Computed values

We ran DFT (r2SCAN) on BaGe(AsO4)2 in C2/m and found that its D_calc is 4.82 g/cc, its energy relative to the most stable decomposition products is -2 meV/atom and its atomisation energy per atom is 4.76 eV atom⁻¹.
When strontium metagermanate in P-1 is calculated with DFT (r2SCAN), the D_calc is 4.59 g/cc, the energy relative to the most stable decomposition products is -40 meV/atom and the atomisation energy per atom is 5.36 eV atom⁻¹. Experimentally, SrGeO3 (P-1) has a density of 4.47 g/cm³ (triclinic, direct density measurement).
We ran DFT (r2SCAN) on Li2NiO3 in C2/m and found that its D_calc is 4.23 g/cc, its energy relative to the most stable decomposition products is -70 meV/atom and its atomisation energy per atom is 4.38 eV atom⁻¹.
We ran DFT (r2SCAN) on Ba4GeAs4 in P-43n and found that its D_calc is 5.01 g/cc, its energy relative to the most stable decomposition products is -15 meV/atom and its atomisation energy per atom is 3.81 eV atom⁻¹. Experimentally, Ba4GeAs4 (P-43n) has a density of 5.04 g/cm³ (single crystal, measured density).
We ran rev-vdW-DF2 on LaCoSi in P4/nmm and found that its D_calc is 6.43 g/cc, its energy relative to the most stable decomposition products is -59 meV/atom and its DOS(EF) is 0.46 per eV per atom.
We ran DFT (r2SCAN) on Zn6Ti36CN23 in Cm (spin polarization neglected) and found that its D_calc is 5.47 g/cc, its atomisation energy per atom is 5.98 eV atom⁻¹ and its DOS(EF) is 0.448 per eV per atom.
We ran r2SCAN+rVV10 on ordered AgAlTe0.5S1.5 in C2 and found that its D_calc is 4.45 g/cc, its energy relative to the most stable decomposition products is 70 meV/atom and its atomisation energy per atom is 3.94 eV atom⁻¹.
When TbIrGa3 in Pm-3m is calculated with DFT (r2SCAN), the D_calc is 10.70 g/cc, the energy relative to the most stable decomposition products is 38 meV/atom and the DOS(EF) is 0.39 per eV per atom.
When In3CrO6 in R-3 is calculated with DFT (r2SCAN), the D_calc is 6.69 g/cc, the energy relative to the most stable decomposition products is 17 meV/atom and the atomisation energy per atom is 4.74 eV atom⁻¹.
When ordered Cd0.5Zn0.5Te in I-42d is calculated with DFT (r2SCAN), the D_calc is 5.67 g/cc, the energy relative to the most stable decomposition products is 5 meV/atom and the atomisation energy per atom is 2.33 eV atom⁻¹.
When CsAgPSe3 in P2_1/c is calculated with r2SCAN+rVV10, the D_calc is 4.78 g/cc, the energy relative to the most stable decomposition products is -39 meV/atom and the atomisation energy per atom is 3.23 eV atom⁻¹.
When AlTaO3 in C2/m is calculated with DFT (r2SCAN), the D_calc is 4.98 g/cc, the energy relative to the most stable decomposition products is 654 meV/atom and the atomisation energy per atom is 6.34 eV atom⁻¹.
We ran r2SCAN0 on Ca26MnO27 in Fm-3m and found that its D_calc is 3.47 g/cc and its energy relative to the most stable decomposition products is 4 meV/atom.
We ran DFT (r2SCAN) on Fe5In3Ge2 in Cmcm and found that its D_calc is 8.02 g/cc, its energy relative to the most stable decomposition products is 103 meV/atom, its atomisation energy per atom is 3.78 eV atom⁻¹ and its DOS(EF) is 0.39 per eV per atom.
We ran DFT (r2SCAN) on ZrSnO4 in P2/c and found that its D_calc is 6.21 g/cc and its energy relative to the most stable decomposition products is 40 meV/atom.
We ran DFT (r2SCAN) on Pd5GaAs in P4/mmm and found that its D_calc is 10.42 g/cc, its energy relative to the most stable decomposition products is -17 meV/atom, its atomisation energy per atom is 4.25 eV atom⁻¹ and its DOS(EF) is 0.12 per eV per atom.
We ran r2SCAN+rVV10 on LaPdO3 in Pnma and found that its D_calc is 7.56 g/cc, its energy relative to the most stable decomposition products is 33 meV/atom, its atomisation energy per atom is 5.65 eV atom⁻¹ and its DOS(EF) is 0.33 per eV per atom.
When Y2SiP in Cmcm is calculated with DFT (r2SCAN), the D_calc is 4.37 g/cc, the energy relative to the most stable decomposition products is 19 meV/atom, the atomisation energy per atom is 5.44 eV atom⁻¹ and the DOS(EF) is 0.29 per eV per atom.
When PdCu24Al7 in Imm2 is calculated with DFT (r2SCAN), the D_calc is 7.81 g/cc, the energy relative to the most stable decomposition products is 24 meV/atom, the atomisation energy per atom is 4.02 eV atom⁻¹ and the DOS(EF) is 0.29 per eV per atom.
We ran r2SCAN+rVV10 on ilmenite-type CuVO3 in R-3 and found that its D_calc is 5.53 g/cc, its energy relative to the most stable decomposition products is -21 meV/atom and its atomisation energy per atom is 5.49 eV atom⁻¹.
When Al2Te4O11 in P2_1/c is calculated with r2SCAN+D4, the D_calc is 5.11 g/cc and the energy relative to the most stable decomposition products is 11 meV/atom.
We ran DFT (r2SCAN) on CaBeO2 in I-42d and found that its D_calc is 3.33 g/cc, its energy relative to the most stable decomposition products is 187 meV/atom and its atomisation energy per atom is 5.80 eV atom⁻¹.
When dithorium triselenide in Pnma is calculated with DFT (r2SCAN), the D_calc is 8.79 g/cc, the energy relative to the most stable decomposition products is -12 meV/atom, the atomisation energy per atom is 5.85 eV atom⁻¹ and the DOS(EF) is 0.47 per eV per atom.
We ran DFT (r2SCAN) on CuHg2BS4 in I-4 and found that its D_calc is 6.53 g/cc, its energy relative to the most stable decomposition products is 35 meV/atom and its atomisation energy per atom is 3.15 eV atom⁻¹.